DFT results

Ca2SnSe4 in Pnma by r2SCAN+rVV10 => theoretical electronic band gap 2.09 eV
K2AcPaTe4 in P2/m by HSE06 => theoretical electronic band gap 0.00 eV